{"compound": "SrCaCu2P2", "space_group": "P-3m1, trigonal", "method": "DFT (PBEsol)", "bulk modulus [GPa]": 78}
{"compound": "Co2Pt3Ni4", "space_group": "C2/m, monoclinic", "method": "DFT (PBEsol)", "bulk modulus [GPa]": 247}
{"compound": "Ca2Y4AlGaO2", "space_group": "I4/mmm, tetragonal", "method": "HSE06 hybrid DFT", "bulk modulus [GPa]": 78}
{"compound": "ordered MgSe0.8Te0.2", "space_group": "I-4m2, tetragonal", "method": "DFT (PBEsol)", "bulk modulus [GPa]": 45}
{"compound": "Mg4ZnCd3Te8", "space_group": "C2, monoclinic", "method": "PET-OMat-S+D3(BJ) (machine-learned potential)", "bulk modulus [GPa]": 39}
{"compound": "Y2ScC", "space_group": "C2/c, monoclinic", "method": "r2SCAN meta-GGA", "bulk modulus [GPa]": 60}
{"compound": "In4Al4N2AsP5", "space_group": "Imm2", "method": "PET-MAD-S 1.6 (machine-learned potential)", "bulk modulus [GPa]": 82}
{"compound": "LaPd4In2", "space_group": "I4/mmm, tetragonal", "method": "DFT (PBEsol)", "bulk modulus [GPa]": 124}
{"compound": "Ca2Zn7Ga", "space_group": "P-4m2", "method": "PET-OMat-S (machine-learned potential)", "bulk modulus [GPa]": 53}
{"compound": "FeCo4NiPd2", "space_group": "Cm, monoclinic", "method": "PET-OMat-S (machine-learned potential)", "bulk modulus [GPa]": 166}
{"compound": "TiNbNi2Zn2", "space_group": "P-3m1", "method": "PET-OMat-S (machine-learned potential)", "bulk modulus [GPa]": 149}
{"compound": "Sr3ScCrO6", "space_group": "R-3c", "method": "rigid-ion Morse (force field)", "remark": "not the ground state", "bulk modulus [GPa]": 99}